Computed values

According to LC-ωPBE-D3(BJ)/SMD//B3LYP-D4, the aqueous cleavage of the Ge-O bond of Ge(OH)-OGeOH (a cluster model of GeO) by OH⁻ (3 further explicit waters, etchant at 1 mol/L, associative path) (remark: this method missed its lab check; the change with temperature is unreliable) has a log10 of the Eyring rate constant per bond (s⁻¹) at 80 °C and 1 M etchant of 1.7. According to PBE0-D3(BJ)/SMD//B3LYP-D4, the aqueous cleavage of the Si-O bond of Si(OH)2F-OSiH3 (a cluster model of SiO2) by F⁻ (2 further explicit waters, etchant at 1 mol/L, associative path) (remark: this method missed its lab check; the change with temperature is unreliable) has a log10 of the Eyring rate constant per bond (s⁻¹) at 80 °C and 1 M etchant of 5.4. At the r2SCAN-D4/SMD//B3LYP-D4 level, the cleavage of the Si-C bond of Si(OH)3-C6H5 by water in aqueous solution, with Si(OH)3-C6H5 as a cluster model of a low-k film as made or after a plasma (extra explicit H2O: 3, medium: pure water, mechanism: direct with no adduct) (remark: this method missed its lab check; the change with temperature is unreliable) shows a log₁₀(k_TST/s⁻¹) per bond (pure H₂O, 80 °C) of -9.7 and a log₁₀(k_TST/s⁻¹) per bond (pure H₂O, 160 °C) of -7.3. According to LC-ωPBE-D3(BJ)/SMD//B3LYP-D4, the aqueous cleavage of the Si-Cl bond of Si(SiH3)3-Cl (a cluster model of silicon after a halogen's etch) by HF2⁻ (6 further explicit waters, etchant at 1 mol/L, associative path) (remark: this method missed its lab check; the change with temperature is unreliable; rough, as its top isn't a saddle) has a log10 of the Eyring rate constant per bond (s⁻¹) at 80 °C and 1 M etchant of 4.7. At the PBE0-D3(BJ)/SMD//B3LYP-D4 level, water attack on the Ge-H bond of the Ge(SiH3)3-H cluster (model for SiGe), aided by NH3, in aqueous solution (1 M etchant, +3 explicit H2O, direct reaction, no adduct formed) (remark: this method missed its lab check; the change with temperature is unreliable; ωB97M-V's barriers for Ge and SiGe are far above those from measured etch rates) shows a log10 of the Eyring rate constant per bond (s⁻¹) at 80 °C and 1 M etchant of -8.4. According to LC-ωPBE-D3(BJ)/SMD//B3LYP-D4, the aqueous reaction of water with the SiGe model cluster Si(GeH3)(OH)2-GeH3 that breaks the Si–Ge bond (in neat water with 2 additional explicit waters, associative route) (remark: this method missed its lab check; the change with temperature is unreliable; ωB97M-V's barriers for Ge and SiGe are far above those from measured etch rates) has a log₁₀(k_TST/s⁻¹) per bond (pure H₂O, 80 °C) of -1.9 and a log₁₀(k_TST/s⁻¹) per bond (pure H₂O, 160 °C) of -0.6. According to ωB97M-V/SMD//B3LYP-D4, aqueous-phase scission of the silicon–oxygen bond in Si(OSiH3)F2-OSiH3 (a molecular model for SiO2) by HF (2 additional explicit H₂O, etchant at 1 mol L⁻¹, associative reaction path) (remark: this method missed its lab check; the change with temperature is unreliable) has a log10 of the Eyring rate constant per bond (s⁻¹) at 80 °C and 1 M etchant of 5.3. At the LC-ωPBE-D3(BJ)/SMD//B3LYP-D4 level, HF2⁻ attack on a Si(OH)F2-GeH3 cluster representing SiGe with Si–Ge bond rupture in aqueous medium (3 additional explicit H₂O, etchant at 1 mol L⁻¹, associative reaction path) (remark: this method missed its lab check; the change with temperature is unreliable; ωB97M-V's barriers for Ge and SiGe are far above those from measured etch rates) shows a log10 of the Eyring rate constant per bond (s⁻¹) at 80 °C and 1 M etchant of 2.6. At the LC-ωPBE-D3(BJ)/SMD//B3LYP-D4 level, Si-Si bond cleavage in SiH2(SiH3)-SiH3 (a cluster model of silicon) by F⁻ in aqueous solution (no explicit water beyond the model, etchant concentration 1 mol·L⁻¹, associative mechanism) (remark: this method missed its lab check; the change with temperature is unreliable; rough, as its top isn't a saddle; with so few waters the barrier may be far off) shows a log10 of the Eyring rate constant per bond (s⁻¹) at 80 °C and 1 M etchant of 3.1. According to r2SCAN-D4/SMD//B3LYP-D4, the Si-Si bond-breaking attack of HF2⁻(aq) on the SiH2(SiH3)-SiH3 cluster model of silicon (4 additional explicit H₂O, etchant at 1 mol L⁻¹, associative reaction path) (remark: this method missed its lab check; the change with temperature is unreliable) has a log10 of the Eyring rate constant per bond (s⁻¹) at 80 °C and 1 M etchant of -3.5. At the r2SCAN-D4/SMD//B3LYP-D4 level, the aqueous cleavage of the Si-O bond of Si(OH)3-OB(OH)2 (a cluster model of borosilicate glass) by two HF (3 further explicit waters, etchant at 1 mol/L, its parts already together, associative path) (remark: this method missed its lab check; the change with temperature is unreliable) shows a log10 of the per-bond transition state theory rate in s⁻¹ at 80 °C with 1 M preformed etchant complex of 4.2. According to DLPNO-CCSD(T)/CBS//B3LYP-D4 plus ωB97M-V/SMD solvation, the wet-etch cleavage of the Si–O linkage of the Si cluster SiH2(SiH3)–OH by water in aqueous medium (in neat water with 3 additional explicit waters, associative route) (remark: this method missed its lab check; the change with temperature is unreliable) has a log₁₀(k_TST/s⁻¹) per bond (pure H₂O, 80 °C) of -5.0 and a log₁₀(k_TST/s⁻¹) per bond (pure H₂O, 160 °C) of -3.3. At the LC-ωPBE-D3(BJ)/SMD//B3LYP-D4 level, Si–O bond cleavage in SiF3-OAl(OH)2(H2O) (aluminum silicate cluster model) by HF in aqueous solution (3 additional explicit H₂O, etchant at 1 mol L⁻¹, associative reaction path) (remark: this method missed its lab check; the change with temperature is unreliable; the metal has fewer neighbors than in many solids, so may react far more easily than its film; the metal may hold too few waters; forms with a further bridge, which can be much lower, were left out) shows a log10 of the Eyring rate constant per bond (s⁻¹) at 80 °C and 1 M etchant of 6.4. At the ωB97M-V/C-PCM//B3LYP-D4 level, the aqueous cleavage of the Si-O bond of Si(OH)F2-OSi(OH)3 (a cluster model of SiO2) by F⁻ with NH4⁺ (3 further explicit waters, etchant at 1 mol/L, its parts already together, associative path) (remark: this method missed its lab check; the change with temperature is unreliable) shows a log10 of the per-bond transition state theory rate in s⁻¹ at 80 °C with 1 M preformed etchant complex of 1.4. At the ωB97M-V/C-PCM//B3LYP-D4 level, aqueous-phase scission of the silicon–oxygen bond in Si(OSiH3)F2-OSiH3 (a molecular model for SiO2) by H3PO4 (6 additional explicit H₂O, etchant at 1 mol L⁻¹, associative reaction path) (remark: this method missed its lab check; the change with temperature is unreliable) shows a log10 of the Eyring rate constant per bond (s⁻¹) at 80 °C and 1 M etchant of -3.2 and a log10 of the Eyring rate constant per bond (s⁻¹) at 160 °C and 1 M etchant of -2.5. At the r2SCAN-D4/SMD//B3LYP-D4 level, Si–H bond cleavage in SiH(OH)2-H by HF2⁻ in aqueous solution (3 additional explicit H₂O, etchant at 1 mol L⁻¹, associative reaction path) (remark: this method missed its lab check; the change with temperature is unreliable) shows a log10 of the Eyring rate constant per bond (s⁻¹) at 80 °C and 1 M etchant of 5.9. According to PBE0-D3(BJ)/SMD//B3LYP-D4, OH⁻ attack on an Al(OH)2(H2O)-PH2 cluster representing AlP with Al–P bond rupture in aqueous medium (3 additional explicit water molecules, 1 M etchant, hydrolysis) (remark: this method missed its lab check; the change with temperature is unreliable; the metal has fewer neighbors than in many solids, so may react far more easily than its film; the metal may hold too few waters; ωB97M-V's barriers on metals are below measured ones) has a log10 of the Eyring rate constant per bond (s⁻¹) at 80 °C and 1 M etchant of 7.7. According to DLPNO-CCSD(T)/CBS//B3LYP-D4 plus ωB97M-V/SMD solvation, the Si-O bond-breaking step in wet etching of low-k SiCOH (modeled by the Si(CH3)(OH)2-OSiH3 cluster) by aqueous HF2⁻ (A-type (associative) path, +1 explicit H2O, 1 M etchant) (remark: this method missed its lab check; the change with temperature is unreliable; with so few waters the barrier may be far off) has a log10 of the Eyring rate constant per bond (s⁻¹) at 80 °C and 1 M etchant of 3.0. According to ωB97M-V/C-PCM//B3LYP-D4, aqueous-phase Si–Br bond breaking induced by the OH⁻ ion in Si(SiH3)3–Br (model cluster for halogen-etched silicon) (1 M etchant, +3 explicit H2O, direct reaction, no adduct formed) (remark: this method missed its lab check; the change with temperature is unreliable; rough, as its top isn't a saddle) has a log10 of the Eyring rate constant per bond (s⁻¹) at 80 °C and 1 M etchant of 6.0. At the ωB97M-V/C-PCM//B3LYP-D4 level, Si-N bond scission by aqueous HF in Si(OH)3-NH2 (a model cluster for Si3N4) (no explicit water beyond the model, etchant concentration 1 mol·L⁻¹, associative mechanism) (remark: this method missed its lab check; the change with temperature is unreliable; ωB97M-V's Si-N barriers are far below those from measured etch rates) shows a log10 of the Eyring rate constant per bond (s⁻¹) at 80 °C and 1 M etchant of 8.9. According to LC-ωPBE-D3(BJ)/SMD//B3LYP-D4, the aqueous cleavage of the Si-O bond of SiH(SiH3)2-OH (a cluster model of silicon) by water (helped by H3PO4) (3 additional explicit H₂O, etchant at 1 mol L⁻¹, associative reaction path) (remark: this method missed its lab check; the change with temperature is unreliable) has a log10 of the Eyring rate constant per bond (s⁻¹) at 80 °C and 1 M etchant of 2.9 and a log10 of the Eyring rate constant per bond (s⁻¹) at 160 °C and 1 M etchant of 2.8. According to LC-ωPBE-D3(BJ)/SMD//B3LYP-D4, OH⁻-mediated Si–P bond cleavage in SiF3–PH2 in water, a cluster model of phosphorus-doped silicon (3 additional explicit H₂O, etchant at 1 mol L⁻¹, associative reaction path) (remark: this method missed its lab check; the change with temperature is unreliable) has a log10 of the Eyring rate constant per bond (s⁻¹) at 80 °C and 1 M etchant of 2.7. At the PBE0-D3(BJ)/SMD//B3LYP-D4 level, the aqueous cleavage of the Ge-O bond of GeH3-OH by F⁻ (3 further explicit waters, etchant at 1 mol/L, associative path) (remark: this method missed its lab check; the change with temperature is unreliable; rough, as its top isn't a saddle) shows a log10 of the Eyring rate constant per bond (s⁻¹) at 80 °C and 1 M etchant of -1.0. According to r2SCAN-D4/SMD//B3LYP-D4, neutral Si–N hydrolysis of Si(OH)3-NHSiH3 (Si3N4 cluster model) in water (in neat water with 4 additional explicit waters, associative route) (remark: this method missed its lab check; the change with temperature is unreliable; ωB97M-V's Si-N barriers are far below those from measured etch rates) has a log₁₀(k_TST/s⁻¹) per bond (pure H₂O, 80 °C) of 1.0 and a log₁₀(k_TST/s⁻¹) per bond (pure H₂O, 160 °C) of 1.2.